1. amorphous Al2O3 with 7.2 OH per nm², Ti atom (bonded to 4 Cl, and to 2 O of the surface) of intact adsorbed TiCl4, coverage 0.90 per nm²: r2SCAN on r2SCAN+rVV10 geometries (remark: one small patch, and a learned potential made the glass; the surface is metastable, as it has a lower form) initial-state Bader charge of Ti (no core hole) 2.11 e
2. bare amorphous InGaZnO₄ substrate, Cl atom (bonded to O and Zn of the surface) of reacted Cl2 (split into Cl (on Zn) and Cl (on O and Zn)), adsorbate coverage of 0.86 per nm²: HSE06 ΔSCF on r2SCAN+rVV10 geometries (remark: not checked against measurements; one small patch, and a learned potential made the glass; other products may be lower; less sure, as electrons probably drifted into a level that the hole pulls down) Cl 2p3/2 CLS vs. Cl-bonded Cl in gas-phase Cl₂ -0.46 eV
3. hexagonal lanthanum(III) oxide in P3̄m1, aluminum substituting for lanthanum (Al_{La}), charge 0, C3 but nearly C3v symmetry, local vibrational mode: the highest of 3, 2-fold degenerate: r2SCAN (remark: its lab check passed, but had no case like this) harmonic frequency 673 cm⁻¹, ω_harm (reduced displacement set for functional comparison) 675 cm⁻¹
4. isolated B⁰–Ta⁰ atom pair, lowest-energy electronic state found: scalar-relativistic r2SCAN energy difference ΔE between the second-lowest and lowest electronic configurations found at a separation of 0.45 Å 0.78 eV, energy difference ΔE between the second-lowest and lowest electronic configurations found at a separation of 0.5 Å 0.74 eV, energy difference ΔE between the second-lowest and lowest electronic configurations found at a separation of 0.6 Å 0.68 eV, energy difference ΔE between the second-lowest and lowest electronic configurations found at a separation of 0.7 Å 0.69 eV, energy difference ΔE between the second-lowest and lowest electronic configurations found at a separation of 0.8 Å 0.34 eV, energy difference ΔE between the second-lowest and lowest electronic configurations found at a separation of 1 Å 0.25 eV
5. a free-standing (011) film of 5 cation layers cut from polar orthorhombic (Pca21) ZrO2, polar axis c, bare: r2SCAN+rVV10 (remark: not checked against measurements; includes the effect of the field from its faces' net charge; it may have no barrier to the lower form; only metastable) surface excess energy per unit area relative to the parent crystal, averaged over both sides 1.938 J m⁻², energy difference E − Em (m: bulk monoclinic P21/c phase) 949.9 meV per cation, E_rel with respect to the lowest minimum located for this film 45 meV per cation
6. lanthanum- and scandium-doped Pca2_1 HfO₂ with the two dopants on 3.12% and 3.12% of the cation sites respectively and 1.56% of the O sites vacant for charge compensation, stress-free, Hf₃₀LaScO₆₃ SQS supercell, one configuration: r2SCAN+rVV10 average volume per cation 33.35 Å³, average anion off-centering along the polar direction, relative to the fluorite sites 0.281 Å
7. Ru(0001), with a quarter layer of O in hcp hollows (2×2), surface Ru atom (bonded to 9 Ru, and to N of the adsorbate; 1.2 Å below the adsorbate-free surface's top heavy atom; one of 2 alike) beside intact adsorbed 1,3-dimethylimidazol-2-ylidene, coverage 0.99 per nm²: PBEsol ΔSCF on r2SCAN+rVV10 geometries (remark: its lab check passed, but had no case like this; a bond of the surface opens) BE(Ru 3d5/2) relative to the Fermi edge with single-line experimental calibration 279.98 eV, Ru 3d5/2 core-level shift with respect to the substrate line -0.02 eV
8. gas-phase reaction LaI3 + H2O → LaI2(OH) + HI: CCSD(T)//PBE0-D3(BJ) (remark: not checked against measurements) enthalpy change of the reaction at 298 K 33.9 kJ mol⁻¹
9. bare CoSi2(111), ending in a Si-Co-Si trilayer, surface Si atom (bonded to 3 Co and 3 Si, and to N of the adsorbate; 0.1 Å below the adsorbate-free surface's top heavy atom) beside intact adsorbed pyridine, coverage 0.91 per nm²: r2SCAN ΔSCF on r2SCAN+rVV10 geometries (remark: its lab check passed, but had no case like this) BE(Si 2p3/2) relative to the Fermi edge with single-line experimental calibration 99.50 eV, Si 2p3/2 core-level shift with respect to the substrate line 0.11 eV, initial-state contribution to the Si 2p3/2 core-level shift relative to the substrate peak 0.14 eV, Si 2p3/2 final-state shift vs. the substrate line -0.03 eV
10. H-terminated Si(100)-(2×1), one H per surface dimer atom, reaction Si-H* + RuCp2 → Si-Ru(C5H5)* + CpH (RuCp2 = bis(cyclopentadienyl)ruthenium), supercell area 1.18 nm², p_gas = 10 Pa: transition-state theory on optB88-vdW//r2SCAN+rVV10 (remark: not checked against measurements) Arrhenius activation energy for desorption of the gaseous product at 250 °C 0.65 eV, base-10 logarithm of the product desorption rate constant in s⁻¹ at 250 °C 11.9
11. [Ru(C₆H₅N₃)(H₂O)₅]²⁺ dissolved in water, octahedral, singlet, ligand bound by 1 ring N, protonated at ring N; ligand, in any protonation state: benzotriazole: ωB97M-V/SMD//B3LYP-D4 with no outer waters intrinsic atomic orbital (IAO) charge of the Ru atom 0.91 e, intrinsic atomic orbital charge on the benzotriazole ligand 0.24 e, IAO charge per coordinated H2O (avg.) 0.17 e, IAO partial charge of the most positively charged hydrogen atom 0.436 e
12. SiF₃I_ads → SiF₂I_ads + F_ads on silicon-terminated TiSi₂(111) with the C54 structure: RPBE//rev-vdW-DF2 (remark: a lower path, on which other bonds change too, may exist; only an estimate, as no saddle converged) ETS − E(gas-phase reactant) 1.09 eV